Computed values

| crystal | symmetry | case | method | remark | result | experiment |
|---|---|---|---|---|---|---|
| alpha-Bi2O5Se | - | - | r2SCAN with independent particles and HSE06's gap, at long wavelengths | - | long-wave birefringence by independent particles 0.068; long-wave refractive index by independent particles 2.11 | - |
| Se2SnY3 | P-3m1, No. 164 | - | r2SCAN, from the optical spectrum | - | plasma energy of the free electrons 3.34 eV | - |
| AlGe2YZn | P3m1, No. 156 | - | r2SCAN with the coupling to phonons | - | Sommerfeld coefficient γ in r2SCAN, with any correction for spin-orbit coupling 2.38 mJ/(mol K²) | - |
| CCo6Ti2 | Fm-3m, No. 225 | - | r2SCAN meta-GGA | - | density 8.09 g/cm³; energy above competing phases 110 meV/atom; cohesive energy 5.22 eV/atom; states at Fermi level 0.26 per eV per atom | - |
| scheelite-type sodium cerium molybdate | I-4, No. 82 | - | r2SCAN+U | the magnetic order is undecided | net magnetic moment 0.08 μB/atom | - |
| Cs2SiP2 | Ibam | - | ensemble Monte Carlo (on r2SCAN's valleys corrected by HSE06) | with couplings borrowed from higher states, still rising where the simulation ends | maximum drift velocity of electrons 0.60 10⁷ cm/s | - |
| ilmenite-type zinc metatitanate | R-3, No. 148 | temperature: 300 | Boltzmann equation in the hybrid HSE06 | - | mean lattice thermal conductivity at 300 K by the Boltzmann equation in HSE06 5.53 W/(m K); lattice thermal conductivity in its worst direction at 300 K by the Boltzmann equation in HSE06 4.62 W/(m K); ratio of the best direction's lattice thermal conductivity to the worst's at 300 K by the Boltzmann equation in HSE06 1.29; mean width of the phonons, as a share of their frequency, at 300 K by the Boltzmann equation in HSE06 3.48 %; share of the lattice thermal conductivity that is tunnelling between modes at 300 K by the Boltzmann equation in HSE06 10.88 % | - |
| BN3Ti4 | Cmcm, No. 63 | - | r2SCAN meta-GGA | - | volume 9.8 Å³/atom | - |
| chalcopyrite silver gallium telluride | - | - | r2SCAN meta-GGA | - | electron-phonon coupling λ with 0.1 holes per atom in r2SCAN 0.33; logarithmic mean energy of the phonons that couple with 0.1 holes per atom in r2SCAN 7.0 meV; superconducting temperature by anisotropic theory with 0.1 holes per atom in r2SCAN 0.0 K; superconducting temperature with 0.1 holes per atom in r2SCAN 0.0 K | - |
| samarium orthoantimonate | P2_1/c, No. 14 | - | r2SCANh | 4f levels left out | calculated least direct gap 4.25 eV | - |
| RuSSb | P2_1/c, No. 14 | - | r2SCAN+rVV10 | - | formation energy -0.55 eV/atom | - |
| Mg3In2Se6 | C2/m | - | r2SCAN meta-GGA | - | density 5.01 g/cm³; energy above competing phases 84 meV/atom; cohesive energy 3.33 eV/atom | - |
| CaN2Ta | R-3m, No. 166 | - | r2SCAN meta-GGA | - | width of the clear window above the lowest plasmon 0.00 eV; width of the hyperbolic range of photon energy 0.47 eV; chroma C* 2; lightness L* 57; redness a* 2; yellowness b* 0.0 | - |
| SnTe | Pnma | - | r2SCAN+rVV10 | - | lattice thermal conductivity in r2SCAN with dispersion forces at 300 K in the best direction 2.1 W/(m K) | - |
| ordered Mg0.75Zn0.25S | Pmn2_1, No. 31 | temperature: 300, mass of: S, mass: 79.0 | Boltzmann equation in r2SCAN+rVV10, with S's mass set to 79 | - | mean lattice thermal conductivity at 300 K by the Boltzmann equation in r2SCAN, with one element's mass changed 16.13 W/(m K); lattice thermal conductivity in its best direction at 300 K by the Boltzmann equation in r2SCAN, with one element's mass changed 16.89 W/(m K); lattice thermal conductivity in its worst direction at 300 K by the Boltzmann equation in r2SCAN, with one element's mass changed 15.48 W/(m K); ratio of the best direction's lattice thermal conductivity to the worst's at 300 K by the Boltzmann equation in r2SCAN, with one element's mass changed 1.09; mean lattice thermal conductivity with one isotope of each element at 300 K by the Boltzmann equation in r2SCAN, with one element's mass changed 16.81 W/(m K); mean width of the phonons, as a share of their frequency, at 300 K by the Boltzmann equation in r2SCAN, with one element's mass changed 0.71 % | - |
| beta-gold monoselenide | - | temperature: 300 | Boltzmann equation in PET-OMat, on a structure that the potential relaxed and DFT didn't | - | mean width of the phonons, as a share of their frequency, at 300 K by the Boltzmann equation in a learned potential 1.56 %; share of the lattice thermal conductivity that is tunnelling between modes at 300 K by the Boltzmann equation in a learned potential 0.70 %; share of the heat-carrying phonons' scattering that is by four-phonon collisions at 300 K by the Boltzmann equation in a learned potential 16.5 %; free path beyond which half of the heat is carried at 300 K by the Boltzmann equation in a learned potential 27.6 nm | - |
| N6Ta5(11-23) surface | P6_3/mcm, No. 193 | - | r2SCAN meta-GGA | - | work function 3.82 eV | - |
| MgHgTe2 | R3m | - | HSEsol | without LO-TO splitting | highest zone-center phonon frequency 249 cm-1 | - |
| ilmenite-type O3SbTl | - | - | a photodiode's simulation (drift-diffusion, with HSE06's gap and carriers and r2SCAN+rVV10's spectrum) | for evenly absorbed light, since the calculation absorbs none | photodiode bandwidth 3.53 GHz; saturation current density 1862.4 A/cm² | - |
| neodymium(III) sulfide | Pnma, No. 62 | - | r2SCAN meta-GGA | - | density 5.35 g/cm³; energy above competing phases -54 meV/atom | density 5.5 g/cm³ (orthorhombic) |
| InNbO3 | R-3, No. 148 | - | HSE06 hybrid DFT | - | volume 19.0 Å³/atom | - |
| N2Zr5(100) surface | C2/c, No. 15 | - | r2SCAN meta-GGA | - | surface energy 1.98 J/m2 | - |
| Mo3NiB3 | Cmcm | - | r2SCAN with the coupling to phonons | - | Sommerfeld coefficient γ in r2SCAN 7.92 mJ/(mol K²) | - |
| AlInTe4Zn | I-4, No. 82 | - | r2SCAN meta-GGA | - | net magnetic moment 0.00 μB/atom | - |